Computed values

At the DFT (PBEsol) level, Ba$_4$SbBr$_5$ (Immm) shows a harmonic average of the effective mass of holes over crystal directions of 0.559 m0, a G$_{VRH}$ of 10.53 GPa, a Young's modulus (Voigt–Reuss–Hill average) of 27.37 GPa, a highest Γ-point phonon frequency of the simulation cell of 128.5 1/cm, a ν$_H$ of 0.299 and an isotropic aggregate V$_P$ of 2.896 km/s.

According to optB88-vdW, ZrTiSn2S2Se6 (Cm) (remark: doubtful: the gap is so narrow that the bands may be inverted) has an electron effective mass m* of 0.60 m0.

According to DD-RSH-CAM, K$_2$CdSiS$_4$ (C2) has a theoretical band gap of 4.73 eV.

At the PET-OMat-S (machine-learned potential) level, TaMoGa (I4mm) shows a lowest Γ-point phonon frequency excluding acoustic modes (imaginary reported as negative) of 164.3 1/cm.

At the DFT (LDA) level, rock-salt ZnO (Fm-3m) (+0.5% uniaxial strain along [001]) shows a lowest Γ-point phonon frequency excluding acoustic modes (imaginary reported as negative) of 226.4 1/cm.

According to DFT (PBEsol), Zn$_5$Ge (C2/m) (in the unit cell of Pd$_5$Ge) (remark: without LO-TO splitting) has a highest-frequency Γ mode without LO–TO splitting of 197 1/cm.

At the DFT (r2SCAN) level, Ba$_3$SrHf$_2$SeS$_7$ (P1) shows a mean atomic volume of 30.9 Å³/atom.

At the HISS level, TaNi$_2$ (P6/mmm) (in the unit cell of MoNi$_2$) shows a magnetic moment per atom of 0.16 μB per atom.

At the DFT (PBEsol) level, ordered PbSe$_{0.5}$Te$_{0.5}$ (P4/nmm) (under biaxial strain of +1.6% in the (001) plane) (remark: without LO-TO splitting) shows a highest-frequency Γ mode without LO–TO splitting of 124 1/cm.

According to DFT (PBEsol), NiAl5 (C2/m) has a compression modulus of 107 GPa.

According to BLYP, Ca$_2$ScIO$_6$ (R3) (remark: doubtful: it includes the strain energy of another functional's geometry) has an enthalpy of formation of -2.22 eV atom⁻¹.

At the r2SCAN+rVV10 level, ordered Sc$_{0.2}$In$_{0.8}$N (I-4m2) shows a mean atomic volume of 15.2 Å³/atom.